Relaxed structures from a DFT study of a Si vacancy near the interface of HfO2 on Si(001)

They can include metastable forms and reference structures, such as a clean host or a free molecule. Learned potentials proposed many of the starting structures, and made any amorphous part.

A periodic cell (H4Hf39O90Si103, charge -2), relaxed in HSE06:
236
Lattice="10.8885 0 0 0 10.8885 0 -0.3885 -0.5417 31.6355" pbc="T T T"
O 1.203 9.15 0.287
Si 5.3 10.629 0.312
O 1.192 4.034 0.388
Si 2.444 2.999 0.539
Si 10.844 10.187 0.454
Si 6.027 5 0.734
Si 0.017 5.118 0.712
Si 7.538 3.111 0.817
Si 2.371 8.11 0.762
Si 1.183 1.146 1.664
Si 6.541 1.218 1.787
Si 7.111 6.976 1.84
Si 9.062 8.983 1.813
Si 4.078 4.061 1.927
Si 3.95 9.429 1.861
Si 9.364 3.947 2.001
Si 1.181 6.624 2.069
Si 5.406 8.057 3.135
Si 7.978 10.696 3.082
Si 10.776 2.488 3.164
Si 2.548 10.792 3.171
Si 5.259 2.55 3.26
Si 2.654 5.314 3.31
Si 8.09 5.404 3.329
Si 10.646 8.008 3.297
Si 9.367 1.156 4.492
Si 1.186 9.417 4.543
Si 3.888 1.222 4.605
Si 1.237 3.896 4.553
Si 6.659 3.96 4.559
Si 4.02 6.723 4.564
Si 6.654 9.432 4.562
Si 9.42 6.666 4.742
Si 8.039 2.568 5.87
Si 5.312 5.321 5.939
Si 2.589 8.058 5.886
Si 10.714 10.749 5.921
Si 5.287 10.763 5.929
Si 2.563 2.587 5.964
Si 10.808 5.266 5.969
Si 8.004 8.076 5.956
Si 1.181 1.231 7.285
Si 6.662 1.243 7.273
Si 9.391 3.921 7.265
Si 3.934 3.967 7.303
Si 1.262 6.674 7.292
Si 6.659 6.697 7.291
Si 3.925 9.403 7.275
Si 9.371 9.409 7.318
Si 2.563 -0.122 8.613
Si 5.305 2.601 8.646
Si 8.041 5.324 8.597
Si 5.277 8.041 8.637
Si 10.749 8.031 8.639
Si 8.006 -0.114 8.666
Si 10.733 2.595 8.651
Si 2.592 5.324 8.685
Si 3.908 1.232 9.987
Si 9.378 1.256 10.012
Si 1.198 3.955 10.024
Si 6.68 3.996 9.964
Si 3.958 6.689 10.032
Si 9.382 6.66 9.997
Si 1.225 9.412 9.979
Si 6.617 9.405 10.01
Si -0.118 -0.101 11.332
Si 8.032 2.664 11.329
Si 7.973 8.004 11.335
Si 2.581 8.07 11.346
Si 5.242 -0.12 11.369
Si 2.559 2.581 11.373
Si 5.328 5.313 11.364
Si 10.736 5.323 11.391
Si 6.601 1.345 12.614
Si 9.365 9.412 12.582
Si 3.95 3.943 12.694
Si 1.248 6.704 12.697
Si 1.208 1.235 12.78
Si 9.372 3.972 12.776
Si 6.645 6.655 12.781
Si 3.886 9.408 12.775
Si 8.008 -0.027 13.808
Si 2.645 5.335 14.035
Si 10.713 8.083 13.951
Si -0.124 2.635 14.146
Si 5.279 2.611 14.107
Si 5.238 8.016 14.111
Si 2.543 -0.119 14.191
Si 8.01 5.297 14.177
Si 6.689 9.527 15.141
Si 9.271 1.227 15.319
Si 9.482 6.697 15.375
Si 3.969 1.224 15.541
Si 1.308 4.029 15.451
Si 1.105 9.36 15.459
Si 6.594 3.957 15.564
Si 3.913 6.644 15.561
Si 8.133 8.273 16.405
Si 1.995 7.53 16.622
Si 5.569 -0.07 16.746
Si 7.696 2.245 16.746
Si 0.34 5.791 16.679
Si 10.297 10.505 16.655
Si 2.88 2.891 16.822
Si 5.105 5.131 17.029
O 6.965 7.515 17.201
O 9.161 9.383 17.193
O 6.641 1.075 17.273
O 3.994 3.952 17.479
H 8.381 2.805 17.933
H 2.245 7.913 18.028
O 5.048 9.859 17.98
O 10.528 0.317 18.115
O 2.235 2.275 18.17
O -0.03 5.349 18.178
O 5.645 5.72 18.449
Hf 5.963 7.896 18.901
O 7.673 8.884 19.288
Hf 0.976 1.383 19.461
Hf 9.126 10.212 19.527
O 3.952 7.954 19.587
O 1.767 10.333 19.59
O 10.548 2.829 19.765
O 8.57 6.094 19.814
Hf 3.764 10.049 19.803
O 8.018 1.003 19.891
O 4.307 1.143 19.89
O 5.936 3.068 20.041
Hf 10.115 4.839 19.957
Hf 3.885 3.253 20.256
O 10.19 8.683 20.299
O 2.448 4.658 20.46
Hf 6.833 4.951 20.488
O 6.479 7.058 20.615
O 8.511 3.785 20.702
O 5.605 9.89 20.748
O 10.526 0.409 20.807
Hf 6.196 1.089 20.795
O 2.083 2.064 21.036
O 4.797 5.085 21.057
Hf 3.333 6.65 21.129
Hf 8.314 7.835 21.101
Hf 9.211 2.013 21.416
O 0.296 5.347 21.538
Hf 0.879 9.603 21.494
O 8.298 9.904 21.541
O 1.568 7.678 21.582
O 3.038 10.083 21.713
O 7.309 1.993 22.239
O 3.984 2.992 22.253
Hf 1.63 3.911 22.309
O 4.445 7.662 22.326
O -0.234 2.91 22.54
O 6.891 4.992 22.516
O 9.122 6.496 22.453
O 5.153 0.641 22.676
Hf 3.126 0.973 22.785
Hf 5.507 9.231 22.811
O 3.002 5.514 22.935
Hf 0.177 6.849 23.015
O 7.308 8.144 23.02
O 10.392 8.832 22.989
O 1.115 -0.063 23.192
Hf 4.979 4.64 23.268
O 9.254 0.869 23.399
Hf 8.667 9.826 23.606
O 2.008 2.411 23.698
Hf 7.842 6.081 24.035
Hf 0.191 1.596 24.108
O 0.851 5.126 24.075
O 6.79 10.439 24.104
Hf 6.771 1.571 24.167
O 5.884 3.314 24.431
O 1.652 7.816 24.356
O 5.749 6.132 24.485
O 3.198 -0.047 24.569
O 4.827 8.831 24.718
O 9.942 6.723 24.848
Hf 2.592 6.089 25.006
O 3.708 4.405 25.121
O 8.517 4.538 25.281
Hf 1.567 9.67 25.271
O 0.194 2.963 25.551
O 8.861 9.718 25.636
O 5.181 1.4 25.72
O 7.65 7.268 25.691
O 0.667 0.509 25.793
O 7.951 1.601 25.815
Hf 10.526 4.919 25.817
Hf 5.678 7.48 26.015
Hf 4.585 10.42 26.024
Hf 4.465 3.144 26.449
O 3.675 6.99 26.457
Hf 9.395 7.888 26.539
O 1.439 5.768 26.598
O 0.286 8.852 26.722
O 6.215 9.444 26.832
O 2.886 9.603 26.823
Hf 7.828 3.367 26.994
O 6.028 4.272 27.024
Hf 7.932 -0.109 27.327
O 2.486 2.81 27.283
Hf 0.471 1.93 27.386
O 9.843 3.517 27.412
O 9.903 6.12 27.526
O 9.777 0.59 27.894
O 6.061 6.945 27.893
O 4.416 0.28 28.011
O 7.097 1.751 28.114
Hf 2.542 6.811 28.213
O 8.862 8.979 28.183
O 1.364 0.312 28.611
O 4.618 2.848 28.647
O 3.825 5.356 28.719
Hf -0.149 9.8 28.691
O 7.951 4.425 28.808
Hf 2.998 10.009 28.909
O 1.527 8.549 29.036
O 0.61 3.084 29.111
Hf 2.629 3.675 29.131
Hf 10.237 4.757 29.053
Hf 6.09 5.253 29.07
O 4.113 8.309 29.089
O 6.82 -0.469 29.162
O 1.336 5.473 29.206
Hf 5.585 1.192 29.292
Hf 6.152 8.412 29.387
O 6.755 6.741 30.214
O 4.223 -0.039 30.619
O 10.105 10.056 30.581
O 2.785 2.455 30.737
O 5.329 4.468 30.799
H 7.395 2.279 30.979
O 9.884 5.119 30.977
H 2.602 6.905 31.22
O 5.897 8.982 31.358

A periodic cell (H4Hf39O90Si103, charge -3, net moment 1 μB), relaxed in HSE06:
236
Lattice="10.8885 0 0 0 10.8885 0 -0.3885 -0.5417 31.6355" pbc="T T T"
O 1.257 9.205 0.25
Si 5.282 10.617 0.333
O 1.186 4.051 0.386
Si 0.02 10.261 0.49
Si 2.436 3.008 0.565
Si 0 5.124 0.719
Si 7.483 3.092 0.802
Si 5.956 4.966 0.754
Si 2.37 8.126 0.759
Si 1.218 1.179 1.664
Si 9.158 9.083 1.725
Si 6.538 1.196 1.801
Si 7.026 6.882 1.78
Si 4.057 4.044 1.935
Si 3.951 9.409 1.889
Si 9.329 3.937 1.977
Si 1.163 6.645 2.063
Si 10.763 2.493 3.149
Si 5.401 7.999 3.127
Si 8.025 10.693 3.06
Si 2.551 10.795 3.179
Si 5.251 2.538 3.265
Si 2.64 5.326 3.301
Si 8.03 5.382 3.299
Si 10.639 8.061 3.265
Si 9.356 1.167 4.493
Si 1.221 3.905 4.538
Si 1.188 9.412 4.548
Si 6.67 9.411 4.515
Si 3.891 1.212 4.613
Si 6.659 3.939 4.57
Si 3.999 6.726 4.574
Si 9.4 6.671 4.674
Si 8.035 2.561 5.886
Si 5.301 5.312 5.929
Si 10.784 5.283 5.937
Si 2.58 8.058 5.9
Si 8.003 8.065 5.93
Si 5.305 10.74 5.906
Si 10.709 10.751 5.911
Si 2.553 2.588 5.951
Si 1.175 1.231 7.277
Si 6.661 1.224 7.272
Si 9.387 3.933 7.256
Si 3.925 3.962 7.296
Si 1.241 6.672 7.285
Si 6.655 6.693 7.275
Si 3.935 9.399 7.269
Si 9.364 9.402 7.302
Si 2.565 -0.122 8.601
Si 5.299 2.591 8.635
Si 10.729 2.6 8.64
Si 8.035 5.327 8.591
Si 5.281 8.035 8.632
Si 10.737 8.03 8.635
Si 8.005 -0.128 8.664
Si 2.579 5.321 8.674
Si 3.904 1.229 9.983
Si 9.376 1.253 10
Si 1.193 3.952 10.021
Si 6.674 3.991 9.953
Si 3.952 6.685 10.021
Si 9.372 6.662 9.996
Si 1.223 9.411 9.966
Si 6.617 9.395 10.01
Si -0.119 -0.102 11.323
Si 8.028 2.66 11.32
Si 7.969 8 11.341
Si 2.577 8.067 11.336
Si 5.24 -0.125 11.364
Si 2.555 2.578 11.37
Si 5.323 5.308 11.356
Si 10.73 5.322 11.385
Si 6.599 1.341 12.608
Si 9.364 9.412 12.579
Si 3.947 3.94 12.69
Si 1.244 6.703 12.689
Si 1.204 1.232 12.776
Si 9.367 3.968 12.769
Si 6.638 6.648 12.779
Si 3.882 9.404 12.768
Si 8.006 -0.029 13.806
Si 10.713 8.082 13.947
Si 2.641 5.334 14.029
Si -0.128 2.632 14.14
Si 5.277 2.607 14.101
Si 5.233 8.013 14.107
Si 2.541 -0.124 14.187
Si 8.005 5.292 14.174
Si 6.687 9.523 15.138
Si 9.269 1.225 15.318
Si 1.305 4.026 15.446
Si 9.48 6.693 15.369
Si 3.968 1.22 15.536
Si 1.104 9.357 15.457
Si 6.591 3.953 15.561
Si 3.909 6.64 15.557
Si 8.133 8.269 16.401
Si 1.992 7.526 16.62
Si 5.568 -0.075 16.743
Si 7.692 2.242 16.744
Si 0.337 5.787 16.676
Si 10.296 10.502 16.653
Si 2.877 2.886 16.814
Si 5.099 5.128 17.025
O 6.969 7.51 17.202
O 9.159 9.38 17.19
O 6.639 1.071 17.272
O 3.989 3.947 17.476
H 8.375 2.803 17.933
H 2.243 7.907 18.028
O 5.049 9.854 17.979
O 10.529 0.311 18.116
O 2.227 2.265 18.158
O -0.034 5.347 18.176
O 5.638 5.719 18.445
Hf 5.964 7.891 18.899
O 7.673 8.88 19.289
Hf 0.978 1.381 19.46
Hf 9.128 10.208 19.528
O 3.953 7.953 19.588
O 1.771 10.331 19.592
O 10.549 2.826 19.761
O 8.571 6.089 19.817
Hf 3.768 10.047 19.805
O 8.019 0.999 19.89
O 4.311 1.143 19.888
O 5.94 3.066 20.047
Hf 10.116 4.835 19.957
Hf 3.888 3.252 20.264
O 10.192 8.679 20.299
O 2.45 4.658 20.46
Hf 6.836 4.948 20.495
O 6.479 7.054 20.612
O 8.514 3.781 20.706
O 5.609 9.89 20.75
O 10.528 0.406 20.804
Hf 6.199 1.086 20.798
O 2.085 2.065 21.032
O 4.799 5.083 21.059
Hf 3.336 6.649 21.132
Hf 8.311 7.835 21.104
Hf 9.214 2.007 21.419
O 0.296 5.347 21.537
Hf 0.882 9.602 21.496
O 8.305 9.902 21.54
O 1.57 7.677 21.581
O 3.046 10.078 21.716
O 7.315 1.985 22.242
O 3.983 2.993 22.257
Hf 1.631 3.911 22.312
O 4.45 7.657 22.328
O -0.233 2.908 22.538
O 6.894 4.999 22.517
O 9.123 6.5 22.457
O 5.152 0.641 22.675
Hf 3.125 0.97 22.793
Hf 5.501 9.234 22.821
O 3.001 5.512 22.937
Hf 0.178 6.848 23.02
O 7.306 8.148 23.019
O 10.397 8.834 22.991
O 1.121 -0.055 23.179
Hf 4.983 4.643 23.275
O 9.261 0.864 23.399
Hf 8.668 9.823 23.613
O 2.008 2.414 23.698
Hf 7.847 6.082 24.047
Hf 0.194 1.594 24.112
O 0.847 5.121 24.073
O 6.792 10.44 24.098
Hf 6.771 1.572 24.175
O 5.896 3.316 24.414
O 1.655 7.811 24.352
O 5.754 6.134 24.491
O 3.201 -0.042 24.571
O 4.823 8.837 24.721
O 9.941 6.722 24.85
Hf 2.589 6.082 25.013
O 3.714 4.402 25.127
O 8.514 4.538 25.285
Hf 1.569 9.66 25.286
O 0.196 2.961 25.552
O 8.861 9.717 25.637
O 5.175 1.409 25.724
O 7.653 7.273 25.697
O 0.669 0.505 25.788
O 7.95 1.598 25.818
Hf 10.522 4.916 25.824
Hf 5.68 7.484 26.024
Hf 4.583 10.426 26.037
Hf 4.453 3.142 26.476
O 3.667 6.997 26.451
O 1.435 5.761 26.598
Hf 9.404 7.891 26.55
O 0.291 8.845 26.709
O 6.219 9.448 26.825
O 2.887 9.607 26.827
Hf 7.825 3.363 27.011
O 6.024 4.261 27.032
Hf 7.934 -0.11 27.339
O 2.485 2.808 27.294
Hf 0.473 1.928 27.393
O 9.844 3.518 27.412
O 9.901 6.12 27.528
O 9.779 0.594 27.896
O 6.037 6.938 27.892
O 4.424 0.266 28.027
O 7.096 1.743 28.119
Hf 2.55 6.811 28.221
O 8.875 8.984 28.191
O 1.371 0.316 28.602
O 4.615 2.827 28.658
O 3.825 5.342 28.7
Hf -0.149 9.813 28.729
O 7.948 4.415 28.813
Hf 2.999 10.01 28.93
O 1.52 8.552 29.026
O 0.609 3.083 29.112
Hf 10.244 4.757 29.062
Hf 6.088 5.249 29.091
O 4.098 8.297 29.081
O 6.826 -0.477 29.162
Hf 2.63 3.67 29.156
O 1.34 5.473 29.21
Hf 5.593 1.185 29.32
Hf 6.145 8.407 29.402
O 6.78 6.742 30.193
O 4.21 -0.046 30.627
O 10.156 10.125 30.6
O 2.77 2.453 30.75
O 5.293 4.48 30.798
H 7.312 2.23 30.955
O 9.882 5.12 30.97
H 2.614 6.915 31.223
O 5.858 8.97 31.34

A periodic cell (H4Hf39O90Si103), relaxed in HSE06:
236
Lattice="10.8885 0 0 0 10.8885 0 -0.3885 -0.5417 31.6355" pbc="T T T"
Si 5.274 10.361 0.058
O 1.294 4.182 0.315
O 1.342 9.333 0.289
O 6.174 0.827 0.395
Si 0.04 10.304 0.474
Si 2.474 3.071 0.574
Si 0.105 5.246 0.69
Si 7.73 3.43 0.844
Si 6.198 5.308 0.81
Si 2.47 8.247 0.771
Si 1.228 1.274 1.714
Si 6.817 1.518 1.799
Si 4.176 4.216 1.862
Si 9.174 9.119 1.879
Si 4.069 9.52 1.894
Si 1.263 6.76 2.034
Si 7.25 7.154 2.024
Si 9.518 4.154 2.091
Si 8.083 -0.04 3.112
Si 2.653 0.038 3.168
Si -0.034 2.619 3.227
Si 5.345 2.703 3.228
Si 5.493 8.193 3.228
Si 2.738 5.439 3.277
Si 10.753 8.118 3.328
Si 8.225 5.553 3.441
Si 9.447 1.291 4.547
Si 3.982 1.372 4.598
Si 1.335 4.036 4.573
Si 6.742 4.085 4.579
Si 4.081 6.829 4.589
Si 1.293 9.543 4.551
Si 6.741 9.601 4.605
Si 9.538 6.824 4.827
Si 10.803 -0.027 5.939
Si 8.102 2.69 5.908
Si 2.662 8.172 5.912
Si 5.355 0.024 5.955
Si 2.647 2.713 5.977
Si 0.017 5.385 6.013
Si 5.382 5.433 5.958
Si 8.081 8.225 5.996
Si 1.256 1.353 7.296
Si 6.726 1.37 7.312
Si 9.462 4.043 7.288
Si 4.007 4.082 7.331
Si 1.341 6.796 7.333
Si 6.726 6.821 7.304
Si 3.995 9.529 7.287
Si 9.451 9.54 7.353
Si 2.619 -0.013 8.628
Si 8.098 5.436 8.614
Si 8.068 0.002 8.693
Si -0.096 2.701 8.666
Si 5.362 2.713 8.681
Si 2.659 5.434 8.713
Si -0.081 8.14 8.668
Si 5.333 8.153 8.651
Si 3.953 1.338 10.006
Si 9.431 1.37 10.034
Si 1.251 4.061 10.039
Si 6.734 4.109 9.988
Si 9.433 6.766 10.017
Si 1.28 9.52 10
Si 6.67 9.511 10.023
Si 4.014 6.802 10.056
Si -0.077 -0.001 11.346
Si 8.006 8.093 11.348
Si 5.277 -0.027 11.377
Si 2.6 2.682 11.392
Si 8.076 2.766 11.353
Si -0.109 5.416 11.406
Si 5.37 5.413 11.386
Si 2.617 8.163 11.371
Si 6.622 1.444 12.617
Si 9.397 9.502 12.579
Si 3.983 4.045 12.715
Si 1.285 6.785 12.723
Si 1.241 1.335 12.791
Si 9.413 4.072 12.796
Si 6.678 6.744 12.805
Si 3.925 9.499 12.79
Si 8.013 0.045 13.789
Si -0.17 8.155 13.95
Si 5.301 2.703 14.123
Si 2.678 5.416 14.08
Si 5.252 8.086 14.13
Si 2.572 -0.026 14.191
Si -0.092 2.727 14.16
Si 8.031 5.375 14.2
Si 6.696 9.607 15.137
Si 9.26 1.32 15.276
Si 9.486 6.782 15.399
Si 1.135 9.427 15.425
Si 1.331 4.106 15.498
Si 3.98 1.321 15.553
Si 6.615 4.031 15.595
Si 3.943 6.724 15.617
Si 8.108 8.344 16.418
Si 10.318 10.593 16.544
Si 1.998 7.614 16.63
Si 5.558 -0.005 16.731
Si 0.343 5.872 16.699
Si 7.698 2.291 16.756
Si 2.912 2.973 16.876
Si 5.148 5.205 17.086
O 9.171 9.483 17.186
O 6.652 1.11 17.296
O 6.963 7.665 17.306
O 4.033 4.023 17.558
H 8.399 2.82 17.95
O 4.989 9.915 17.944
O 10.543 0.435 18.002
H 2.188 8.038 18.033
O -0.043 5.421 18.199
O 2.329 2.348 18.271
O 5.725 5.765 18.512
Hf 5.949 8.008 19.012
Hf 9.174 10.241 19.288
Hf 0.947 1.405 19.424
O 7.681 8.978 19.392
O 3.875 7.909 19.542
O 1.628 10.31 19.5
Hf 3.633 10.007 19.678
O 10.517 2.838 19.755
O 8.534 6.147 19.837
O 8.021 0.891 19.886
O 4.257 1.078 19.923
Hf 10.065 4.855 19.931
O 5.906 3.018 20.036
Hf 3.867 3.191 20.155
O 10.063 8.758 20.283
O 2.417 4.577 20.447
Hf 6.784 4.969 20.437
O 8.449 3.773 20.618
O 5.445 9.752 20.6
O 10.434 0.389 20.748
O 6.479 7.139 20.735
Hf 6.173 0.941 20.758
O 2.017 1.985 21.037
O 4.752 5.081 21.01
Hf 3.258 6.633 21.094
Hf 8.346 7.853 21.172
Hf 9.15 2.016 21.354
Hf 0.788 9.582 21.443
O 0.283 5.269 21.518
O 1.443 7.648 21.54
O 2.874 10.075 21.594
O 7.597 9.843 21.876
O 7.263 1.938 22.187
O 3.942 2.924 22.193
Hf 1.612 3.816 22.26
O 4.362 7.665 22.284
O 9.073 6.331 22.412
O 10.604 2.827 22.536
O 6.835 4.92 22.483
O 5.176 0.498 22.605
Hf 3.136 0.876 22.686
Hf 5.663 9.091 22.708
O 10.114 8.718 22.832
O 2.941 5.483 22.876
Hf 0.089 6.751 22.977
O 0.971 -0.24 23.23
Hf 4.92 4.57 23.155
O 7.362 7.935 23.252
O 9.154 0.764 23.425
O 1.983 2.25 23.655
Hf 8.554 9.743 23.722
Hf 7.784 5.977 24.025
Hf 0.142 1.502 24.069
Hf 6.709 1.47 24.094
O 0.791 5.04 24.051
O 1.546 7.728 24.304
O 3.213 -0.284 24.405
O 5.778 3.202 24.367
O 6.6 10.338 24.351
O 5.696 5.951 24.507
O 4.922 8.537 24.716
O 9.856 6.624 24.837
O 3.56 4.277 24.941
Hf 2.515 6.022 24.933
Hf 1.52 9.591 25.188
O 8.466 4.383 25.274
O 5.063 1.256 25.532
O 0.209 2.869 25.546
O 8.697 9.574 25.724
O 0.64 0.425 25.768
O 7.867 1.486 25.803
Hf 10.462 4.803 25.789
Hf 4.652 10.224 25.829
O 7.588 7.001 25.855
Hf 5.62 7.221 26.078
Hf 4.341 3.001 26.153
O 3.646 6.742 26.466
O 1.366 5.687 26.551
Hf 9.344 7.747 26.575
O 0.215 8.763 26.647
O 2.91 9.485 26.67
Hf 7.761 3.232 26.941
O 5.837 4.025 26.961
O 6.03 9.131 27.03
O 2.612 2.693 27.334
Hf 7.909 -0.18 27.35
Hf 0.403 1.805 27.354
O 9.757 3.368 27.395
O 9.864 5.976 27.539
O 4.392 0.289 27.903
O 9.714 0.501 27.874
O 7.003 1.624 28.098
Hf 2.413 6.674 28.167
O 6.162 6.669 28.208
O 8.843 8.865 28.224
O 1.301 0.209 28.509
O 3.715 5.224 28.739
Hf -0.206 9.691 28.709
Hf 2.924 9.92 28.696
O 7.798 4.272 28.766
O 3.985 8.157 28.837
Hf 10.173 4.618 29.048
Hf 5.825 4.776 28.979
O 1.443 8.44 28.951
O 0.567 2.953 29.066
Hf 5.935 8.437 29.093
O 6.801 10.307 29.145
O 4.805 2.917 29.214
Hf 2.557 3.553 29.169
O 1.255 5.332 29.191
Hf 5.521 1.037 29.325
O 4.092 -0.418 30.376
O 10.13 10.083 30.586
O 2.728 2.308 30.746
O 9.855 5.117 30.948
O 5.654 5.187 30.892
H 7.631 2.529 31.045
O 5.764 8.598 31.104
H 2.69 7.063 31.207

A periodic cell (H4Hf39O90Si103, charge -2), relaxed in HSE06:
236
Lattice="10.8885 0 0 0 10.8885 0 -0.3885 -0.5417 31.6355" pbc="T T T"
Si 5.24 10.371 0.077
O 1.358 4.235 0.247
O 1.426 9.418 0.207
O 6.141 0.836 0.387
Si 0.147 10.422 0.549
Si 2.517 3.099 0.601
Si 0.126 5.246 0.691
Si 2.474 8.282 0.745
Si 7.704 3.373 0.833
Si 6.094 5.163 0.849
Si 1.304 1.332 1.696
Si 9.302 9.23 1.678
Si 6.828 1.473 1.818
Si 7.143 7.008 1.841
Si 4.167 4.17 1.889
Si 4.08 9.493 1.92
Si 1.257 6.794 2.016
Si 9.513 4.13 2.052
Si 8.173 10.81 3.046
Si 2.667 0.04 3.168
Si -0.027 2.614 3.204
Si 5.356 2.666 3.242
Si 5.511 8.085 3.174
Si 10.732 8.195 3.245
Si 2.733 5.451 3.259
Si 8.143 5.523 3.35
Si 9.438 1.286 4.523
Si 1.33 4.041 4.547
Si 1.294 9.521 4.532
Si 6.779 9.546 4.508
Si 4 1.341 4.606
Si 6.769 4.05 4.578
Si 4.071 6.834 4.582
Si 9.51 6.82 4.696
Si 5.398 -0.033 5.904
Si 10.803 -0.035 5.907
Si 8.111 2.665 5.914
Si -0.015 5.405 5.947
Si 5.383 5.414 5.925
Si 2.656 8.163 5.908
Si 8.09 8.194 5.941
Si 2.647 2.704 5.953
Si 1.255 1.339 7.273
Si 6.735 1.325 7.294
Si 9.467 4.047 7.263
Si 4.012 4.069 7.308
Si 1.318 6.783 7.306
Si 6.732 6.803 7.272
Si 4.017 9.508 7.266
Si 9.451 9.516 7.316
Si 2.631 -0.028 8.6
Si -0.092 2.696 8.641
Si 8.101 5.425 8.596
Si 5.345 8.133 8.634
Si 8.073 -0.032 8.679
Si 5.365 2.685 8.652
Si 2.65 5.419 8.684
Si -0.088 8.126 8.652
Si 3.957 1.321 9.989
Si 9.436 1.354 10.008
Si 1.255 4.046 10.024
Si 6.736 4.088 9.964
Si 4.013 6.783 10.032
Si 9.429 6.755 10.006
Si 1.284 9.506 9.976
Si 6.678 9.484 10.015
Si -0.071 -0.014 11.325
Si 8.078 2.746 11.335
Si 8.008 8.072 11.348
Si 5.283 -0.045 11.36
Si 2.603 2.664 11.378
Si -0.108 5.403 11.389
Si 5.369 5.391 11.364
Si 2.62 8.146 11.352
Si 6.626 1.424 12.607
Si 9.404 9.489 12.569
Si 3.987 4.027 12.704
Si 1.287 6.769 12.711
Si 1.243 1.318 12.779
Si 9.414 4.056 12.782
Si 6.676 6.719 12.796
Si 3.929 9.482 12.776
Si 8.017 0.026 13.781
Si -0.165 8.14 13.94
Si -0.09 2.71 14.15
Si 5.305 2.684 14.112
Si 2.679 5.399 14.068
Si 5.255 8.067 14.119
Si 2.574 -0.043 14.179
Si 8.032 5.356 14.193
Si 6.698 9.589 15.133
Si 9.262 1.302 15.272
Si 9.49 6.767 15.391
Si 1.137 9.413 15.418
Si 3.982 1.302 15.545
Si 1.331 4.092 15.493
Si 6.616 4.014 15.59
Si 3.946 6.706 15.606
Si 8.116 8.33 16.416
Si 10.324 10.581 16.544
Si 2.003 7.599 16.62
Si 5.557 -0.024 16.728
Si 7.697 2.272 16.747
Si 0.347 5.86 16.695
Si 2.913 2.956 16.868
Si 5.146 5.189 17.081
O 9.179 9.468 17.194
O 6.652 1.092 17.294
O 6.983 7.655 17.323
O 4.031 4.008 17.552
H 8.398 2.801 17.942
O 4.991 9.898 17.95
O 10.555 0.418 18.006
H 2.203 8.023 18.023
O -0.043 5.424 18.203
O 2.318 2.326 18.256
O 5.719 5.756 18.51
Hf 5.947 8.003 19.012
Hf 9.186 10.227 19.293
Hf 0.955 1.401 19.43
O 7.68 8.98 19.409
O 1.631 10.301 19.521
O 3.874 7.896 19.569
Hf 3.638 10.001 19.695
O 10.531 2.841 19.754
O 8.031 0.879 19.875
O 4.272 1.071 19.921
Hf 10.076 4.863 19.941
O 8.545 6.153 19.863
O 5.915 3.013 20.05
Hf 3.881 3.184 20.198
O 10.056 8.756 20.326
Hf 6.783 4.966 20.446
O 2.423 4.574 20.475
O 8.458 3.773 20.611
O 5.446 9.742 20.612
O 6.474 7.129 20.725
O 10.44 0.388 20.754
Hf 6.187 0.915 20.766
O 2.03 1.989 21.039
O 4.759 5.067 21.035
Hf 3.281 6.624 21.137
Hf 8.325 7.854 21.192
Hf 9.157 2.016 21.346
O 0.28 5.283 21.536
Hf 0.8 9.585 21.468
O 1.459 7.651 21.573
O 2.89 10.082 21.61
O 7.579 9.871 21.906
O 7.283 1.922 22.172
O 3.965 2.902 22.224
Hf 1.602 3.82 22.277
O 4.371 7.672 22.309
O 9.08 6.367 22.44
O 10.594 2.824 22.534
O 6.85 4.967 22.479
O 5.185 0.498 22.615
Hf 3.136 0.887 22.717
Hf 5.644 9.121 22.752
O 2.973 5.431 22.932
O 10.138 8.75 22.892
Hf 0.103 6.765 23.018
O 0.995 -0.219 23.228
Hf 4.967 4.534 23.216
O 7.351 7.958 23.261
O 9.144 0.765 23.454
O 1.967 2.269 23.657
Hf 8.546 9.744 23.754
Hf 7.783 5.998 24.049
Hf 0.136 1.504 24.086
Hf 6.736 1.49 24.098
O 0.789 5.037 24.064
O 5.965 3.248 24.319
O 1.588 7.695 24.328
O 3.225 -0.258 24.418
O 6.57 10.354 24.402
O 5.681 5.984 24.509
O 4.904 8.564 24.736
O 9.852 6.643 24.858
Hf 2.544 5.955 24.971
O 3.624 4.212 25.105
Hf 1.515 9.573 25.207
O 8.471 4.414 25.27
O 0.172 2.876 25.541
O 5.031 1.358 25.566
O 0.631 0.429 25.775
O 7.871 1.493 25.826
Hf 10.45 4.819 25.81
O 8.677 9.601 25.751
Hf 4.656 10.282 25.841
O 7.574 7.033 25.868
Hf 5.6 7.247 26.093
Hf 4.289 2.97 26.469
O 3.63 6.764 26.483
O 1.357 5.674 26.568
Hf 9.342 7.776 26.609
O 0.212 8.749 26.595
O 2.907 9.51 26.671
Hf 7.737 3.264 26.928
O 5.878 4.131 26.918
O 6.007 9.153 27.038
Hf 7.896 -0.14 27.367
Hf 0.383 1.833 27.368
O 2.424 2.694 27.389
O 9.736 3.397 27.383
O 9.836 6.001 27.547
O 4.364 0.304 27.896
O 9.685 0.527 27.91
O 6.962 1.668 28.101
Hf 2.368 6.69 28.179
O 6.139 6.699 28.251
O 8.836 8.9 28.258
O 1.279 0.232 28.516
O 3.653 5.228 28.732
Hf 2.886 9.93 28.701
O 4.668 2.898 28.815
O 7.783 4.297 28.769
O 3.943 8.167 28.835
Hf -0.246 9.753 28.817
O 1.394 8.465 28.931
Hf 5.787 4.805 28.955
O 0.466 2.959 29.124
Hf 10.086 4.631 29.073
Hf 5.888 8.477 29.11
O 6.749 10.361 29.138
Hf 2.433 3.592 29.235
O 1.186 5.361 29.196
Hf 5.477 1.066 29.338
O 4.076 -0.406 30.359
O 10.196 10.235 30.643
O 2.806 2.351 30.754
O 5.521 4.906 30.869
H 7.534 2.416 31.022
O 9.84 5.119 30.961
O 5.72 8.613 31.087
H 2.707 7.084 31.188
